Calculated properties

ThZn$_{3}$Ga [I4mm]
functional: r2SCAN
density of states at the Fermi level: 0.30 per eV per atom

Mg$_{3}$Pt$_{3}$In [R-3m]
functional: r2SCAN
density of states at the Fermi level: 0.41 per eV per atom

IrPtAl$_{2}$ [P4/mmm]
functional: r2SCAN
density of states at the Fermi level: 0.29 per eV per atom

Fe$_{5}$Pd$_{6}$Cu [Immm]
functional: r2SCAN
density of states at the Fermi level: 0.48 per eV per atom

LiSr$_{2}$AlSi$_{2}$ [Ibam]
functional: r2SCAN
density of states at the Fermi level: 0.045 per eV per atom

MnPdAs2 [Pmn21]
functional: r2SCAN
density of states at the Fermi level: 0.44 per eV per atom

MgFe$_{3}$Al$_{9}$ [C2/m]
functional: r2SCAN
density of states at the Fermi level: 0.37 per eV per atom

NdNiO2 [P4/mmm]
functional: r2SCAN+U
density of states at the Fermi level: 0.13 per eV per atom

Sc3MnC4 [Immm]
functional: r2SCAN
density of states at the Fermi level: 0.25 per eV per atom

Ca$_{2}$GeN [Cmcm]
functional: r2SCAN
density of states at the Fermi level: 0.22 per eV per atom

In$_{4}$GaSn [C2/m]
functional: r2SCAN
density of states at the Fermi level: 0.42 per eV per atom

V$_{2}$Pd$_{9}$Sn [P4/mmm]
functional: r2SCAN
density of states at the Fermi level: 0.39 per eV per atom

La2Au3Al4Sn [P-4m2]
functional: r2SCAN
density of states at the Fermi level: 0.34 per eV per atom

Ni$_{2}$RhP [Cmcm]
functional: r2SCAN
density of states at the Fermi level: 0.64 per eV per atom

CaSc$_{5}$Al$_{3}$ [P6$_{3}$/mcm]
functional: r2SCAN
density of states at the Fermi level: 0.73 per eV per atom

La6In5Al [Immm]
functional: r2SCAN
density of states at the Fermi level: 0.39 per eV per atom